α-cristobalite SiO2(101) with an F coverage of 4.9 nm⁻², etch step (*O)2SiF2 + HF(g) + H2O(g) → (*O)SiF3 + *OH + H2O(g) (HF breaking the Si-O back bond, with H2O as the proton's relay; once the site has reacted with 1 HF), 1.63 nm² supercell | r²SCAN+rVV10 (remark: not checked against measurements; a better way to the gas may need less) | product desorption energy 0.51 eV
Si0.5Ge0.5(100)-(2×1), with one H on each dimer atom, etch step (*Si)2GeF2 + HF(g) + H2O(g) → (*Si)GeF3 + *SiH + H2O(g) (HF breaking the Ge-Si back bond, with H2O as the proton's relay; once the site has reacted with 1 HF), at a site where one Ge atom starts bonded to F at 1.74, F at 1.76, Si at 2.39, Si at 2.39 Å, 1.22 nm² cell | r²SCAN+rVV10 (remark: not checked against measurements; a better way to the gas may need less; one random arrangement of the alloy) | product desorption energy 0.42 eV
Si(100) 2×1 with both atoms of every dimer bearing one Cl, etch step (*Si)SiCl3 + Cl(g) → *Si• + SiCl4(g) (Cl• breaking the last Si-Si back bond; once the site has reacted with 2 Cl2; Ge in place of one of the site's Si neighbours), 1.18 nm² supercell | rev-vdW-DF2//r²SCAN+rVV10 (remark: not checked against measurements; includes the strain of a crowded layer) | product desorption energy 0.31 eV
hydroxylated monoclinic HfO2(-111), with 2.3 terminal OH, 2.3 bridging OH and 2.3 H2O per nm², etch step *Hf + *OH + HF(g) → *Hf-F + H2O(g) (HF turning OH into H2O), 1.31 nm² cell | HSE06-D3(BJ)//r²SCAN+rVV10 (remark: not checked against measurements; a better way to the gas may need less) | product desorption energy 1.07 eV